Simulation summary

## monoclinic NbTaTe8VW (space group Cm), +4.5% (100) biaxial strain, out-of-plane dimension fixed
rVV10 results
D(E) averaged from about 0.4 eV below to about 0.4 eV above EF: 0.628 states/eV per atom
spin polarisation near the Fermi level: -7.49 %
max. atomic spin moment ms: 1.432 μ_B
ΔE vs. the undeformed cell: 41.31 meV/atom
mean biaxial stress (tension positive): 4.898 GPa

## orthorhombic BaCaPb4 (space group Pnma)
r²SCAN results
D(E) averaged from about 0.4 eV below to about 0.4 eV above EF: 0.461 states/eV per atom

## tetragonal FeSn5 (space group I4/mcm)
HSE06 results
D(E) averaged from about 0.4 eV below to about 0.4 eV above EF: 0.436 states/eV per atom
spin polarisation near the Fermi level: -1.53 %
max. atomic spin moment ms: 3.314 μ_B

## monoclinic BiCuTe (space group C2/c)
r²SCAN results
D(E) averaged from about 0.4 eV below to about 0.4 eV above EF: 0.243 states/eV per atom
GH: 16.05 GPa
Hill Young's modulus EH: 40.55 GPa
Poisson's ratio (Hill): 0.263
isotropic aggregate VP: 2.448 km/s
speed of sound (shear waves, polycrystal): 1.388 km/s

## FePd3Pt5 (space group Imm2), spins ferromagnetic
LDA results
D(E) averaged from about 0.4 eV below to about 0.4 eV above EF: 1.080 states/eV per atom
spin polarisation near the Fermi level: -6.41 %
max. atomic spin moment ms: 3.219 μ_B

## tetragonal CoMn2Ni3W6 (space group P4mm)
r²SCAN results
D(E) averaged from about 0.4 eV below to about 0.4 eV above EF: 0.759 states/eV per atom
spin polarisation near the Fermi level: -7.94 %
max. atomic spin moment ms: 2.381 μ_B

## orthorhombic AuCo4Cu5Hf6 (space group Amm2), external pressure of 16 GPa
r²SCAN+SOC results
D(E) averaged from about 0.4 eV below to about 0.4 eV above EF: 0.651 states/eV per atom

## monoclinic HfSe8Ti3 (space group C2/m), external pressure of 1.5 GPa
revTPSS results
D(E) averaged from about 0.4 eV below to about 0.4 eV above EF: 0.261 states/eV per atom

## orthorhombic NbNi4Si4Zr2 (space group Imm2)
SOGGA results
D(E) averaged from about 0.4 eV below to about 0.4 eV above EF: 0.519 states/eV per atom

## tetragonal CrCu2 (space group I4/mmm), with the lattice vectors of CrAu2
PBEsol results
D(E) averaged from about 0.4 eV below to about 0.4 eV above EF: 0.594 states/eV per atom
max. atomic spin moment ms: 3.611 μ_B

## Co2AlSi (space group Fm-3m), spins alternating (001) planes
OFR2 results
D(E) averaged from about 0.4 eV below to about 0.4 eV above EF: 0.533 states/eV per atom
max. atomic spin moment ms: 0.579 μ_B
total energy with respect to the ferromagnetically initialised solution: 51.50 meV per Co atom

## orthorhombic CuNi3 (space group Pmmn)
LDA results
D(E) averaged from about 0.4 eV below to about 0.4 eV above EF: 1.536 states/eV per atom
spin polarisation near the Fermi level: -48.96 %
max. atomic spin moment ms: 0.475 μ_B